DFT results

At the DFT (r2SCAN) level, Hg₂MgZnSe₄ [Aem2] shows a formation energy from the elements of -0.7 eV per atom.
At the DFT (PBEsol) level, SnGeO4 [I41/amd] shows a theoretical density of 6.138 g/cm³, a nearest-neighbor distance averaged over all atoms of 1.810 angstrom, a cell parameter a of 6.581 angstrom, a c lattice constant of 6.380 angstrom and a mean distance d_avg of the 8 nearest atoms from the Sn site of 2.194 angstrom.
According to hybrid DFT (HSE06), SrNbPSe2 [P4/mmm] has a theoretical band gap of 0.0 eV.
According to DFT (r2SCAN), VMoAlGe3 [Cm] has an average DOS within approximately ±0.4 eV of the Fermi level of 0.476 states/eV per atom.
At the DFT (r2SCAN) level, Li₃AuZn [C2/c] (on the lattice of Pd3AuZn) shows an average DOS within approximately ±0.2 eV of the Fermi level of 0.315 states/eV per atom.
At the MS0 level, Mn6SSeTe4 [P3m1] shows a maximum local spin moment of 4.552 μB.
According to DFT (PBEsol), Fe₂Co₃In [C2/m] has a theoretical density of 9.146 g/cm³, a nearest-neighbor distance averaged over all atoms of 2.423 angstrom, a cell parameter a of 8.459 angstrom, a unit-cell parameter b of 3.861 angstrom, a c lattice constant of 5.062 angstrom and an angle β between the conventional lattice vectors a and c of 117.7 deg.
At the DFT (r2SCAN) level, Al₄N₃P [Cm] (on the lattice of Ga4N3P) shows a median ħω of optical transitions of 6.972 eV.